DFT results

In4AlGaAs4Sb2 [C2] / PBE+D3(BJ) (remark: doubtful: it includes the strain energy of another functional's geometry) / energy of mixing ΔE_mix (reference states: In₂AlAs₂Sb and In₂GaAs₂Sb, both in space group Imm2) 0.715 meV per atom